[r²SCAN+U] Cu3 O4 V1 (space group Cm, monoclinic): shear modulus G = 29 GPa, Young's modulus (Y) = 80 GPa
[Boltzmann equation in r²SCAN] LiLa2O2(AsO4) (space group P2/c), temperature: 300: directionally averaged lattice thermal conductivity κL at 300 K from the r2SCAN phonon BTE = 5.56 W/(m·K), κ_lat along the lowest-conductivity axis (T = 300 K, r²SCAN) = 2.73 W/(m·K), r2SCAN anisotropy ratio (max/min) of the lattice thermal conductivity κL at 300 K = 2.6, mean relative phonon linewidth at 300 K (r2SCAN) = 2.1 %, wave-like tunneling fraction of the lattice thermal conductivity at 300 K from the Boltzmann transport equation with r2SCAN = 6.79 %
[PBEsol] Al2 Ba1 Si2 (space group I4/mmm, tetragonal): shear modulus G = 33 GPa, Young's modulus (Y) = 81 GPa
[r2SCAN] Li4CuZnSi2 (space group I-42d): transparency bandwidth above the lowest plasmon energy = 0.66 eV, hyperbolic bandwidth = 0.00 eV, C*ab = 27, CIELAB lightness = 57, color coordinate a* = -7, color coordinate b* = -26
[r2SCAN] tetragonal HfO₂: formation energy per atom = -3.75 eV per atom [lab value: HfO2 (hafnia): formation enthalpy = -1113 kJ/mol (298.15 K)]
[HSE06] Sb10 Si1 Zn11 (space group P1, triclinic): calculated electronic band gap = 0.56 eV
[HSE06] Be1 Cu1 Ga1 Se3 (space group Cm, monoclinic): magnetic moment = 0.00 Bohr magnetons per atom
[r²SCAN+U] α-MnSe (space group Fm-3m): average linear thermal expansivity at T = 300 K from a full QHA calculation with r2SCAN+U = 18.8 ppm/K, r²SCAN+U fraction of the positive part of CTE(300 K) compensated by modes with γi < 0 = 0.00 %
[PBEsol] Ce1 O6 Pb1 Te1 (space group P2₁2₁2₁, orthorhombic): shear modulus G = 44 GPa, Young's modulus (Y) = 117 GPa
[AMSET without the carriers' screening of phonons (r²SCAN's bands fitted to HSE06's, with spin-orbit coupling)] Sr5Al2Sb6 (space group Pbam), temperature: 300, bands: hse06, carriers: electrons, doping: 19: AMSET-calculated electron mobility μe at 300 K = 88 cm²/Vs, electron mobility μe at 300 K along the second-highest-mobility axis (AMSET) = 120 cm²/Vs, ratio of POP to total scattering rate for electrons in the pristine crystal at T = 300 K = 93 %, inverse electron lifetime due to polar phonons in the impurity-free crystal at 300 K = 54.4 per ps, electron drift mobility μ computed using AMSET at a carrier density of 10¹⁹ cm⁻³ and 300 K = 67 cm²/Vs, σ (AMSET, ne = 10¹⁹ cm⁻³, T = 300 K) = 107 S/cm
[r²SCAN with the coupling to phonons] Be1 Pd2 Si1 (space group P2₁, monoclinic), spin-orbit: if heavy: Sommerfeld constant from r2SCAN with any spin-orbit coupling correction included = 2.51 mJ/(mol K²)
[r²SCAN+U] Lu2CuFeO6 (space group P21/c): magnetic moment = 0.30 Bohr magnetons per atom
[HSE06] O6 Pb1 Sn2 (space group P2₁/c, monoclinic): calculated electronic band gap = 1.74 eV
[r²SCAN+rVV10, without spin-orbit coupling, averaged at 300 K, over all directions] B4 W1 Y1 (space group Pbam, orthorhombic): mean hole effective mass mh* = 0.38 m_e
[r2SCAN] As4 Ga6 Ge1 Se4 Te1 (space group P1, triclinic): formation energy per atom = -0.47 eV per atom
[PBEsol] C13 Li2 Si13 (space group R3m, rhombohedral): calculated minimum vertical gap between the valence and conduction bands = 1.22 eV
[r2SCAN] Al1 Fe5 Si4 (space group P4/mmm, tetragonal): formation energy per atom = -0.28 eV per atom
[r²SCAN+rVV10] As1 Cd1 Ga1 S1 (space group R3m, rhombohedral): atomic volume = 23.6 Å³ per atom
[r2SCAN] Al16 O31 Zn8 (space group R3m, rhombohedral): shear modulus G = 107 GPa, Young's modulus (Y) = 272 GPa
[r2SCAN] Ga1 Hg2 Mg5 (space group I4/mcm, tetragonal), (001) face: surface energy = 0.66 J/m²
[r2SCAN] Ba2 O5 Re1 (space group Pnma, orthorhombic): bulk modulus B0 = 86 GPa
[r²SCAN, harmonic] B4 Fe1 Mn1 Ni2 (space group Pmm2, orthorhombic): minimum optical phonon frequency at q = 0 (r2SCAN, imaginary given as negative) = 161 1/cm, r2SCAN wavenumber of the highest optical mode at Γ excluding the non-analytical term = 762 1/cm, lowest cell-doubling phonon frequency (r2SCAN, negative if imaginary) = 101 1/cm, phonon ω_min (r2SCAN, negative if imaginary, else 0) = 0 1/cm, r²SCAN maximum phonon frequency ω_max = 778 1/cm, mode-averaged phonon frequency ω_avg from the r2SCAN meta-GGA = 405 1/cm
[r²SCAN+rVV10] Se3 Te3 (space group R3, rhombohedral), (123̄2) face: surface energy = 0.28 J/m²
[Boltzmann equation in PET-OMat, on a structure that the potential relaxed and DFT didn't] Cu3 O6 W1 (space group Pa3̄, cubic), temperature: 300: relative weight of the Wigner coherence term in κ_lat at 300 K (BTE with an ML interatomic potential) = 36.92 %, 4ph share of the total scattering rate of heat-carrying phonons at 300 K (phonon BTE with an ML potential) = 18.1 %, phonon mean free path at 50% cumulative lattice thermal conductivity at 300 K (BTE, machine-learning potential) = 24.2 nm, a-axis lattice thermal conductivity at 300 K (BTE, machine-learned potential) = 1.22 W/(m·K), bb component of the lattice thermal conductivity tensor at 300 K (BTE with MLIP force constants) = 1.22 W/(m·K), c-axis lattice thermal conductivity at 300 K from the Boltzmann transport equation with a machine-learned potential = 1.22 W/(m·K)